Calculated properties

With hybrid DFT (HSE06), we obtain for Li on Al's site next to interstitial H in wurtzite AlN (P63mc) (charge +1, spin 1, about Cs symmetry, nucleus: Li with 4 N at 1.90 to 2.16 Å, 1 H at 1.91 Å and 3 Al at 2.50 to 2.54 Å, part of the defect, 2.03 Å from the atom with the most spin) (remark: the ground state is unsure) a principal ⁷Li hyperfine value (smallest in size) of 7.76 MHz, a principal ⁷Li hyperfine value (middle in size) of 12.0 MHz and a principal ⁷Li hyperfine value (largest in size) of 17.2 MHz. With hybrid DFT (HSE06), we obtain for the Ge_Si–Li_i complex in α-quartz SiO2 (P3221) (charge 0, spin 1/2, about C1 symmetry, nucleus: Li with 4 O at 1.83 to 2.00 Å and 1 Si at 2.58 Å, part of the defect, 2.75 Å from the atom with the most spin) (remark: this charge is never the stable one) a principal ⁷Li hyperfine value (smallest in size) of -0.25 MHz, a principal ⁷Li hyperfine value (middle in size) of -1.18 MHz and a principal ⁷Li hyperfine value (largest in size) of 2.49 MHz.